Simulation summary

zinc metastannate in P2/c, monoclinic; PBE+D3 (remark: doubtful: it includes the strain energy of another functional's geometry); enthalpy of formation -1.49 eV atom⁻¹
BaSrV<sub>2</sub>O<sub>6</sub> in P-6m2, hexagonal; LDA (remark: doubtful: it includes the strain energy of another functional's geometry); enthalpy of formation -3.11 eV atom⁻¹
GaB<sub>5</sub>N<sub>5</sub>P in P3m1, trigonal; rVV10; enthalpy of formation -0.39 eV atom⁻¹
ZrTaN<sub>2</sub> in P-6m2, hexagonal; r2SCAN (remark: doubtful: it includes the strain energy of another functional's geometry); enthalpy of formation -1.40 eV atom⁻¹
Ba<sub>3</sub>ZrHf<sub>2</sub>O<sub>9</sub> in P4/mmm, tetragonal; r2SCAN (remark: doubtful: it includes the strain energy of another functional's geometry); enthalpy of formation -3.63 eV atom⁻¹
HfVN<sub>2</sub> in R-3m, rhombohedral; PET-OMAD-S (machine-learned potential); enthalpy of formation -1.50 eV atom⁻¹
Ta<sub>2</sub>CGe in R-3m, rhombohedral; PET-MAD-S 1.6 (machine-learned potential); enthalpy of formation -0.50 eV atom⁻¹
Cu<sub>2</sub>Ga<sub>2</sub>SSe<sub>3</sub> in C2, monoclinic; PBEsol (remark: doubtful: it includes the strain energy of another functional's geometry); enthalpy of formation -0.46 eV atom⁻¹
vanadium carbide in P-6m2, hexagonal; TPSS (remark: doubtful: it includes the strain energy of another functional's geometry); enthalpy of formation -0.21 eV atom⁻¹ [experiment: VC (B1, Fm-3m): formation enthalpy = -105.1 kJ/mol, or -0.5446 eV/atom (298 K)]
Sr2RuSnO6 in Fm-3m; MACE-MPA-0 (machine-learned potential); enthalpy of formation -2.07 eV atom⁻¹
Pt2NI in P-4m2; MACE-MPA-0 (machine-learned potential); enthalpy of formation 0.50 eV atom⁻¹
zinc thiogallate in Aem2, orthorhombic; PBEsol; enthalpy of formation -0.74 eV atom⁻¹
NbMn in Cmmm, orthorhombic; PBEsol; enthalpy of formation 0.09 eV atom⁻¹
CZTSe in P4mm, tetragonal; LDA (remark: doubtful: it includes the strain energy of another functional's geometry); enthalpy of formation 0.01 eV atom⁻¹ [experiment: Cu2ZnSnSe4 (I-4): formation enthalpy = -391.91 kJ/mol (298 K, calorimetry from elements)]
Nb<sub>3</sub>CP<sub>2</sub> in P-3m1, trigonal; MACE-MPA-0 (machine-learned potential); enthalpy of formation -0.61 eV atom⁻¹
TiMo2Si2C5 in R3m; optB86b-vdW (remark: doubtful: it includes the strain energy of another functional's geometry); enthalpy of formation 0.07 eV atom⁻¹
HfTiN2 in P4/mmm; PET-OMAD-S (machine-learned potential); enthalpy of formation -1.92 eV atom⁻¹
CdZn2Sc2O6 in R3m; SevenNet-0 (machine-learned potential); enthalpy of formation -2.28 eV atom⁻¹
SnGe<sub>2</sub>Te<sub>3</sub> in P1, triclinic, P1 atomic arrangement with 50% mixed pairs; PBEsol; enthalpy of formation -0.15 eV atom⁻¹
HfTiVN<sub>3</sub> in P3m1, trigonal; PET-OMat-S (machine-learned potential); enthalpy of formation -1.52 eV atom⁻¹
HfZr<sub>2</sub>NbO<sub>8</sub> in C222, orthorhombic; SevenNet-0 (machine-learned potential); enthalpy of formation -3.16 eV atom⁻¹
HgMg<sub>2</sub>O<sub>3</sub> in Cm, monoclinic; PBE; enthalpy of formation -1.81 eV atom⁻¹
TaBGe2 in R3m; PBEsol; enthalpy of formation 0.14 eV atom⁻¹
Hf<sub>3</sub>S<sub>4</sub>Se<sub>2</sub> in P-3m1, trigonal; r2SCAN (remark: doubtful: it includes the strain energy of another functional's geometry); enthalpy of formation -1.72 eV atom⁻¹
Pb<sub>2</sub>HfZrO<sub>6</sub> in P4/mmm, tetragonal; SevenNet-l3i5 (machine-learned potential); enthalpy of formation -2.46 eV atom⁻¹
Ba2GaSbO6 in P4/mmm; PBE; enthalpy of formation -2.10 eV atom⁻¹
RuCoNiSi<sub>6</sub> in P3m1, trigonal; SevenNet-0 (machine-learned potential); enthalpy of formation -0.43 eV atom⁻¹
AlB<sub>2</sub>N<sub>2</sub>P in Imm2, orthorhombic; PBEsol; enthalpy of formation -0.70 eV atom⁻¹
AuSbS2 in P3m1; PBE+D3(BJ); enthalpy of formation 0.05 eV atom⁻¹
CoPtSi4 in P4/mmm; PBE; enthalpy of formation -0.46 eV atom⁻¹
Ta<sub>3</sub>WS<sub>8</sub> in Cmmm, orthorhombic; PBEsol; enthalpy of formation -0.84 eV atom⁻¹
Si<sub>5</sub>GeSb<sub>8</sub> in Pm, monoclinic; r2SCAN (remark: doubtful: it includes the strain energy of another functional's geometry); enthalpy of formation 0.41 eV atom⁻¹